Computed values

When an O vacancy near the interface of amorphous Al2O3 on bixbyite In2O3(001) (0.0 Å into the amorphous Al2O3 from interface 2, total charge 0, reaction: the O vacancy + H2 → 2 H on its cations) is calculated with HSE06 (remark: one path at one site in one model; not checked against measurements), the initial-state energy relative to the isolated neutral site and gas-phase H2 is 1.07 eV, the transition-state energy relative to the isolated neutral site and gas-phase H2 is 1.44 eV and the relative energy of the final state (zero: separated neutral site and H2 gas molecule) is 0.71 eV.
When an O vacancy near the interface of the (001) face of monoclinic HfO2 on amorphous SiO2 (6.0 Å into the amorphous SiO2 from interface 1, total charge 0, reaction: Si-Si + H2 → Si-H + H-Si) is calculated with RPBE (remark: one path at one site in one model; an end point may not be fully relaxed; the path dips below its start; the reactants have a lower arrangement; not checked against measurements), the initial-state energy relative to the isolated neutral site and gas-phase H2 is 0.38 eV.
We ran RPBE on near-interfacial V_O in an amorphous Al2O3/InGaZn4O7 bilayer, both layers amorphous (0.2 Å into the amorphous Al2O3 from interface 1, total charge 0, reaction: the O vacancy + H2 → 2 H on its cations) (remark: one path at one site in one model; not checked against measurements) and found that its initial-state energy relative to the isolated neutral site and gas-phase H2 is 1.30 eV, its transition-state energy relative to the isolated neutral site and gas-phase H2 is 2.17 eV and its relative energy of the final state (zero: separated neutral site and H2 gas molecule) is 1.05 eV.
We ran HISS on normal In-O bond near the interface of a-HfO2 on a-In2O3 (1.1 Å into the amorphous In2O3 from interface 2, total charge 0, reaction: In-O + H2 → In-H + H-O) (remark: one path at one site in one model; an end point may not be fully relaxed; not checked against measurements) and found that its initial-state energy relative to the isolated neutral site and gas-phase H2 is 0.80 eV, its transition-state energy relative to the isolated neutral site and gas-phase H2 is 1.02 eV and its relative energy of the final state (zero: separated neutral site and H2 gas molecule) is 0.29 eV.
When near-interfacial V_O in an amorphous SiO2/InGaZnO4 bilayer, both layers amorphous (1.6 Å into the amorphous SiO2 from interface 1, total charge 0, reaction: the O vacancy + H2 → 2 H on its cations) is calculated with HISS (remark: one path at one site in one model; the bonds that change differ from those named; may include a change elsewhere in the stack; not checked against measurements), the initial-state energy relative to the isolated neutral site and gas-phase H2 is 0.00 eV, the transition-state energy relative to the isolated neutral site and gas-phase H2 is 1.91 eV and the relative energy of the final state (zero: separated neutral site and H2 gas molecule) is -0.65 eV.
When normal Al-O bond near the interface of a-Al2O3 on a-In3GaZn2O8 (0.0 Å into the amorphous Al2O3 from interface 1, total charge 0, reaction: among the atoms of Al-O + H2, a step that breaks In-O, In-O, Zn-O, O-Al, O-Al, Al-O and H-H and forms Ga-H, Ga-O, In-H, Zn-O, Zn-O, O-Al, O-H and Al-O) is calculated with RPBE (remark: one path at one site in one model; may include a change elsewhere in the stack; not checked against measurements), the initial-state energy relative to the isolated neutral site and gas-phase H2 is 1.13 eV and the relative energy of the final state (zero: separated neutral site and H2 gas molecule) is 1.30 eV.
When a regular Si-O bond near the interface of SiO2 on Si0.75Ge0.25(001) strained to Si (0.8 Å into the amorphous SiO2 from interface 1, total charge 0, reaction: Si-O + H2 → Si-H + H-O) is calculated with RPBE (remark: one path at one site in one model; not checked against measurements), the initial-state energy relative to the isolated neutral site and gas-phase H2 is 0.15 eV, the transition-state energy relative to the isolated neutral site and gas-phase H2 is 3.18 eV and the relative energy of the final state (zero: separated neutral site and H2 gas molecule) is 2.55 eV.
When normal Ga-O bond near the interface of a-HfO2 on a-InGaZn4O7 (2.1 Å into the amorphous InGaZn4O7 from interface 1, total charge 0, reaction: Ga-O + H2 → Ga-H + H-O) is calculated with RPBE (remark: one path at one site in one model; not checked against measurements), the initial-state energy relative to the isolated neutral site and gas-phase H2 is 1.69 eV and the transition-state energy relative to the isolated neutral site and gas-phase H2 is 1.91 eV.
When O-vacancy defect near the interface between Al2O3 and GaN(0001) (0.8 Å into the amorphous Al2O3 from interface 1, the Ga face, (0001), of GaN against Al2O3, total charge 0, reaction: the O vacancy + H2 → 2 H on its cations) is calculated with RPBE (remark: one path at one site in one model; not checked against measurements), the initial-state energy relative to the isolated neutral site and gas-phase H2 is 1.12 eV, the transition-state energy relative to the isolated neutral site and gas-phase H2 is 2.43 eV and the relative energy of the final state (zero: separated neutral site and H2 gas molecule) is 0.45 eV.
When near-interfacial V_O in an amorphous Al2O3/InGa3Zn2O8 bilayer, both layers amorphous (1.1 Å into the amorphous InGa3Zn2O8 from interface 1, total charge 0, reaction: the O vacancy + H2 → 2 H on its cations) is calculated with r2SCAN+rVV10 (remark: one path at one site in one model; not checked against measurements), the initial-state energy relative to the isolated neutral site and gas-phase H2 is 0.30 eV, the transition-state energy relative to the isolated neutral site and gas-phase H2 is 0.87 eV and the relative energy of the final state (zero: separated neutral site and H2 gas molecule) is -0.53 eV.
We ran r2SCAN+rVV10 on an O vacancy near the interface of HfO2/SiO2 on Si(001) (0.3 Å into the Si from interface 1, the upper (001) face of Si against SiO2, total charge 0, reaction: Si-Si + H2 → Si-H + H-Si) (remark: one path at one site in one model; not checked against measurements) and found that its initial-state energy relative to the isolated neutral site and gas-phase H2 is -0.35 eV, its transition-state energy relative to the isolated neutral site and gas-phase H2 is 2.01 eV and its relative energy of the final state (zero: separated neutral site and H2 gas molecule) is 0.55 eV.
When the oxygen vacancy near the interface of nitridation-treated SiO2 on the polar surfaces of 4H-SiC (0.4 Å into the amorphous SiO2 from interface 1, the Si face, (0001), of 4H-SiC against nitrided SiO2, total charge 0, reaction: Si-Si + H2 → Si-H + H-Si) is calculated with r2SCAN+rVV10 (remark: one path at one site in one model; may include a change elsewhere in the stack; not checked against measurements), the initial-state energy relative to the isolated neutral site and gas-phase H2 is -0.07 eV, the transition-state energy relative to the isolated neutral site and gas-phase H2 is 1.76 eV and the relative energy of the final state (zero: separated neutral site and H2 gas molecule) is -0.41 eV.
We ran HISS on an O vacancy near the o-Hf0.5Zr0.5O2(100)/a-SiO2 interface (1.8 Å into the orthorhombic Hf0.5Zr0.5O2 from interface 1, total charge 0, reaction: the O vacancy + H2 → 2 H on its cations) (remark: one path at one site in one model; an end point may not be fully relaxed; not checked against measurements) and found that its initial-state energy relative to the isolated neutral site and gas-phase H2 is 0.09 eV.
When normal In-O bond near the interface of a-HfO2 on a-In3GaZn2O8 (2.3 Å into the amorphous In3GaZn2O8 from interface 1, total charge 0, reaction: In-O + H2 → In-H + H-O) is calculated with RPBE (remark: one path at one site in one model; the bonds that change differ from those named; not checked against measurements), the initial-state energy relative to the isolated neutral site and gas-phase H2 is 0.92 eV, the transition-state energy relative to the isolated neutral site and gas-phase H2 is 2.05 eV and the relative energy of the final state (zero: separated neutral site and H2 gas molecule) is 1.46 eV.
When a vacant O site near the boundary between HfO2/SiO2 and a Si0.75Ge0.25(001) layer constrained to the in-plane Si lattice constant (1.2 Å into the amorphous SiO2 from interface 1, the upper (001) face of Si0.75Ge0.25 against SiO2, total charge 0, reaction: Si-Si + H2 → Si-H + H-Si) is calculated with HISS (remark: one path at one site in one model; not checked against measurements), the initial-state energy relative to the isolated neutral site and gas-phase H2 is -0.24 eV, the transition-state energy relative to the isolated neutral site and gas-phase H2 is 1.88 eV and the relative energy of the final state (zero: separated neutral site and H2 gas molecule) is -1.85 eV.
When normal Al-O bond near the interface of a-HfO2 on a-Al2O3 (0.3 Å into the amorphous Al2O3 from interface 2, total charge 0, reaction: among the atoms of Al-O + H2, a step that breaks H-H and forms Hf-H, Hf-H and O-H) is calculated with RPBE (remark: one path at one site in one model; not checked against measurements), the initial-state energy relative to the isolated neutral site and gas-phase H2 is 1.03 eV and the relative energy of the final state (zero: separated neutral site and H2 gas molecule) is 2.15 eV.
When near-interfacial V_O in an amorphous HfO2/InGa3Zn2O8 bilayer, both layers amorphous (2.6 Å into the amorphous InGa3Zn2O8 from interface 2, total charge 0, reaction: the O vacancy + H2 → 2 H on its cations) is calculated with HSE06 (remark: one path at one site in one model; the H2 is bound to the site; not checked against measurements), the initial-state energy relative to the isolated neutral site and gas-phase H2 is 1.10 eV, the transition-state energy relative to the isolated neutral site and gas-phase H2 is 1.52 eV and the relative energy of the final state (zero: separated neutral site and H2 gas molecule) is 0.32 eV.